Simulation summary

When the decomposition of *Ir(CH2CHCH2)(CO)3 to *Ir(CH2CHCH2)(CO)2 and *CO on CH2CHCH2-modified Ir(111) (CH2CHCH2 coverage 3.1 nm⁻²) (surface cell area 1.61 nm²) is calculated with harmonic transition-state theory on optB88-vdW//rev-vdW-DF2 (remark: the same calculation in rev-vdW-DF2 missed its lab check on clean surfaces' barriers; a bond is so stretched that an adsorbate may be little more than its pieces; a ligand is bound by another atom than usual; may be too fast, as any rise to the separated fragments isn't counted), the log10(kf/s⁻¹) at 200 °C is 11.7, the log10(kf/s⁻¹) at 300 °C is 12.0 and the log10(kf/s⁻¹) at 400 °C is 12.1.
When the reaction Ru(dmpd)2* → Ru(dmpd)* + dmpd* on Ru(0001) (dmpd: 2,4-dimethylpentadienyl) is calculated with harmonic transition-state theory on RPBE//rev-vdW-DF2 (remark: the path may rise further; only an estimate, as no saddle converged; the reactant is unbound in this method, so this means little), the log10(kf/s⁻¹) at 200 °C is 9.2, the log10(kf/s⁻¹) at 300 °C is 9.7 and the log10(kf/s⁻¹) at 400 °C is 10.1.
When splitting of CCCO* into co-products C2* and CO* on the (100) face of rhodium is calculated with harmonic transition-state theory on rev-vdW-DF2 (remark: this method missed its lab check on barriers), the log10(kf/s⁻¹) at 200 °C is 7.0, the log10(kf/s⁻¹) at 300 °C is 8.1, the log10(kf/s⁻¹) at 400 °C is 8.9 and the log10 of the backward rate constant in site⁻¹ s⁻¹ at 300 °C and unit coverages is 3.5.